DFT-PBEsol run on Y3BiTe2 (C2/m), (100) surface, 12.3 Å film finished: surface energy = 0.4 J/m2
DFT-r2SCAN run on KCuF3 (Pm-3m), neutral H interstitial, 40-atom cell finished: largest shift of a host atom = 0.336 Å